Calculated properties

Crystal	Space group	Case	Functional	Remark	Fermi contact term for ⁶⁹Ga [MHz]	Anisotropic part (A∥ − a_iso)/2 of the ⁶⁹Ga hyperfine interaction [MHz]
wurtzite GaN	P63mc	F on N's site next to Li on Ga's site, charge +1, spin 1/2, about Cs symmetry, nucleus: Ga with 4 N at 1.93 to 1.94 Å, 1.94 Å from the atom with the most spin	r2SCAN on HSE06 geometries	the isotropic part lacks core polarization; in a test radical the isotropic part was over 25% off the all-electron value	-104	1.43
beta-gallia	-	complex formed by substitutional sulfur on the oxygen site and substitutional zinc on the gallium site (SO–ZnGa), charge 0, spin 1/2, on the Ga site with 4 O at a mean 1.84 Å and the O site with 3 Ga at a mean 1.91 Å, about Cs symmetry, nucleus: Ga with 5 O at 1.94 to 2.12 Å and 1 S at 2.32 Å, 2.32 Å from the atom with the most spin, mean of 2 alike	r2SCAN on HSE06 geometries	this charge is never the stable one; the isotropic part lacks core polarization; in a test radical the isotropic part was over 25% off the all-electron value	-54.0	-1.14